At the r2SCAN level, BaLaPt2Zn2 (space group P-3m1) shows a DOS at EF with SOC of 0.67 per eV per atom.

Experiment gives NaCa2Al2(PO4)2(OH)F4·2H2O (P21/m) a density of 2.962 g/cm³ (morinite). At the r2SCAN level, NaCa2Al2(PO4)2(OH)F4·2H2O (space group P21/m) shows a G of 47.8 GPa, a Young modulus of 120 GPa, a negative ratio of transverse to axial strain of 0.26, a D_calc of 2.99 g/cm³, a B of 82.0 GPa and a universal anisotropy index A^U of 0.11.

According to r2SCAN+rVV10 shifted to the HSE06 gap, InHCl4 (space group C2/c) has a n∞ of 1.71, a high-frequency dielectric constant ε∞ of 2.94, a refractive index at 589 nm of 1.74, a Δn (long-wavelength limit) of 0.134, an optical anisotropy Δn (589 nm) of 0.142 and an Abbe number Vd of 36.

According to r2SCAN, YIrB4 (space group Pbam) has a DOS at EF with SOC of 0.18 per eV per atom and a cohesive energy Ec including the spin-orbit interaction of 6.52 eV atom⁻¹.

At the r2SCAN level, NbVW2 (space group Immm) shows a bare conduction-electron plasma energy Ep of 7.14 eV, a smallest eigenvalue of the unscreened plasma frequency tensor of 6.68 eV, a lowest volume plasmon energy Ep of 15.27 eV, a plasmonic figure of merit −ε′/ε″ at 633 nm of 0.16, a solar absorptance of an opaque sample of 34 % and a visible light transmission (VLT) through a 10 nm film of 19 %.

At the r2SCAN level, Sc3Au2Ga4 (space group C2/m) shows a Sc 3d partial density of states at the Fermi level per eV per Sc atom of 0.84, an Au 5d partial density of states at the Fermi level per eV per Au atom of 0.085, a Ga 4s partial density of states at the Fermi level per eV per Ga atom of 0.025 and a Ga 4p partial density of states at the Fermi level per eV per Ga atom of 0.16.

At the r2SCAN level, Ba2Zn15In2 (space group R-3m) shows a Vzz(Ba) of 0.73 ×10²¹ V/m², an asymmetry parameter of the electric field gradient at Ba of 0.00, a Ba quadrupolar coupling magnitude of 4.19 MHz, a position of the highest-frequency peak in the barium NQR spectrum of 2.10 MHz, a Vzz(In) of -5.79 ×10²¹ V/m² and an asymmetry parameter of the electric field gradient at In of 0.00.

At the r2SCAN level, SrPd6As2 (space group P4/mmm) shows a density of states at the Fermi level of 0.61 per eV per atom.

At the r2SCAN shifted to the HSE06 gap level, KNa4CuO2Se (space group P4/mmm) shows a n∞ of 1.81, a high-frequency dielectric constant ε∞ of 3.26, a refractive index at 589 nm of 1.88, a Δn (long-wavelength limit) of 0.050, an optical anisotropy Δn (589 nm) of 0.050 and an Abbe number Vd of 13.

At the r2SCAN level, Mn2NiPtSb2 (space group R3m) shows a site-resolved magnetic moment (Ni) of 0.21 Bohr magnetons and a site-resolved magnetic moment (Pt) of 0.07 Bohr magnetons.

According to HSE06, ordered Ba0.5Ca0.5Al2O4 (space group Imm2) has a calculated min. direct gap of 6.68 eV and a calculated band gap with SOC of 6.34 eV.

According to r2SCAN+rVV10 shifted to the HSE06 gap, NH4B11O16(OH)2 (space group C2/c) has a RI at 589 nm (vibration direction 52° from a) of 1.48, a RI at 589 nm (along b) of 1.51 and a n at 589 nm along the indicatrix axis 34° from the crystallographic c axis of 1.58.

At the r2SCAN level, Ag7ZnAl4 (space group C2/m) shows a reflectance (λ = 450 nm) of 63 %, a reflectance (λ = 550 nm) of 65 %, a reflectance (λ = 633 nm) of 66 % and a reflectance (λ = 650 nm) of 67 %.

According to r2SCAN shifted to the HSE06 gap, Li3BiO4 (space group P42/mnm) has an energy at which direct absorption first reaches 1 per micrometre of 3.01 eV, a calculated offset of the absorption onset above the band gap of 0.32 eV, an energy at which direct absorption first reaches 10 per micrometre of 3.23 eV, a direct-transition absorption coefficient α(589 nm) of 0.00 per μm and a photovoltaic efficiency limit of a 0.5 μm film from direct optical transitions of 3.9 %.

According to r2SCAN, Ca2CoGe2 (space group C2/m) has an avg. Bader vol. (Ca) of 14.4 Å3, an avg. Bader vol. (Co) of 17.7 Å3 and an avg. Bader vol. (Ge) of 29.1 Å3.

According to r2SCAN, Ba2ZnB6O12 (space group P-1) has a K0 of 46 GPa.